Computed values

[r²SCAN] AgRbCl2 (P-3m1): mean electron effective mass = 0.38 m_e
[rev-vdW-DF2] Ge4SSeTe2 (Pm) (remark: doubtful: the gap is so narrow that the bands may be inverted): mean electron effective mass = 0.32 m_e